{"compound": "SnGeSi2O8", "space_group": "Immm, #71", "system": "neutral v_O center (next to 1 Ge, 1 Si and 1 Sn), 36-atom supercell, referenced to the pure elements", "method": "r2SCAN", "defect formation energy [eV]": 4.5}
{"compound": "Hf4SeS3Te4", "space_group": "P3m1, #156", "system": "nanosheet, 2L", "method": "r²SCAN+rVV10", "density of states within about 0.2 eV of the Fermi level [states/eV per atom]": 0.130}